[r2SCAN] orthorhombic EuAuIn4 (No. 63), (010)-oriented surface, top layer half a layer of In, then In: shift of the outer In atoms toward the vacuum, relative to the slab midplane = -0.15 angstrom
[r2SCAN with HSE06 band edges] niocalite (Ca7NbSi4O17F), fluorine vacancy defect: (0/+) donor level above the valence band = 4.50 eV, (0/+) donor level below the conduction band = 1.08 eV
[HSE06] CuAs2 (P21/c), (10-1) surface, ending in Cu over As, from the bulk band edges: CBM depth below vacuum = 3.98 eV
[r2SCAN+U] Y0.625Ca0.375TiO3 (Pnma), random alloy: formation energy per atom = -3.54 eV/atom
[r2SCAN] monoclinic Ag2P2O7 (No. 12), (001)-oriented surface, top layer half a layer of Ag, then 2 O, from the bulk band edges: CBM depth below vacuum = 6.49 eV
[r2SCAN with HSE06 band edges] rooseveltite (BiAsO4), arsenic vacancy defect: no. of unpaired electrons for defect charge +3 = 4, no. of unpaired electrons for defect charge +2 = 1, no. of unpaired electrons for defect charge +1 = 0.00, no. of unpaired electrons for defect charge -1 = 2, no. of unpaired electrons for defect charge -5 = 0.00
[r2SCAN] orthorhombic Y5Pd2In4 (No. 55), (110)-oriented surface, top layer half a layer of In, then Pd, Y, Pd, In, 2 Y, 2 Y, In, Pd, Y, Pd, 2 In and In: work function Φ = 3.94 eV
[r2SCAN+rVV10 with HSE06 band edges] hexagonal BaTe (No. 194), antimony dopant on a tellurium site: luminescence band width at 300 K for capture of an electron by the defect with charge 0 = 0.28 eV